Calculations on electron carriers in rhombohedral cobalt indium tin sulfide (Co3InSnS2) [R-3m, No. 166] with r2SCAN + spin-orbit coupling (remark: The undoped crystal's own electrons and holes change the coefficient by 10 μV/K or more up to 10¹⁹ per cm³ at 300 K, up to 10²⁰ at 600 K and up to 10²¹ at 900 K, and the second set's often at heavier doping and lower temperature too. Those values, of which some even have their sign reversed, hang on the gap, and on giving electrons and holes the same relaxation time. r2SCAN usually makes a gap too narrow. HSE06 gives these bands a gap of 0.62 eV) yield a Seebeck coefficient S at T = 900 K and doping concentration 1e+18 cm⁻³ of 33 μV/K, a Seebeck coefficient S at T = 900 K and doping concentration 1e+19 cm⁻³ of 29 μV/K, a Seebeck coefficient S at T = 900 K and doping concentration 1e+20 cm⁻³ of -14 μV/K and a Seebeck coefficient S at T = 900 K and doping concentration 1e+21 cm⁻³ of -198 μV/K.

With r2SCAN + spin-orbit coupling, we obtain for electron carriers in monoclinic Cu2CdGeTe2S2 [C2, No. 5] (remark: The undoped crystal's own electrons and holes change the coefficient by 10 μV/K or more up to 10¹⁸ per cm³ at 600 K and up to 10¹⁹ at 900 K, and the second set's often at heavier doping and lower temperature too. Those values hang on the gap, and on giving electrons and holes the same relaxation time. r2SCAN usually makes a gap too narrow. HSE06 gives these bands a gap of 0.97 eV) a Seebeck coefficient S at T = 900 K and doping concentration 1e+18 cm⁻³ of -180 μV/K, a Seebeck coefficient S at T = 900 K and doping concentration 1e+19 cm⁻³ of -249 μV/K and a Seebeck coefficient S at T = 900 K and doping concentration 1e+20 cm⁻³ of -163 μV/K.

Calculations on orthorhombic LaNiB3O7 [Cmme, No. 67] with r2SCAN+U yield a B a-axis RMS displacement at 298 K of 0.060 Å, an rms vibrational amplitude of B in the b direction at 298 K of 0.058 Å, a square root of the c-axis mean-square displacement (MSD) of B at 298 K of 0.058 Å, an O a-axis RMS displacement at 298 K of 0.068 Å, an rms vibrational amplitude of O in the b direction at 298 K of 0.061 Å and a square root of the c-axis mean-square displacement (MSD) of O at 298 K of 0.060 Å.

Calculations on Tl2MnHf2Se6 [C2/m] with r2SCAN+rVV10 yield a maximum phonon frequency of 228 1/cm, a frequency of the highest longitudinal optical (LO) mode at the Γ point of 225 1/cm, a mean vibrational frequency of 114 1/cm, a θD (from mean phonon frequency) of 219 K, a max. phononic bandgap width of 12 1/cm and a zero-point energy of 21.2 meV/atom.